hybrid DFT (HSE06) predicts that Au on Si's site next to Te on Si's site in diamond cubic Si [Fd-3m] (in its lowest form at each charge) (remark: a charge isn't stable at this strain) has an E_f(ε) − E_f(0) for charge state q = -1 with EF at the VBM, biaxial strain ε = -2% in the (001) plane, most favorable orientation of 131 meV and an E_f(ε) − E_f(0) for charge state q = -1 with EF at the VBM, biaxial strain ε = +2% in the (001) plane, most favorable orientation of -428 meV.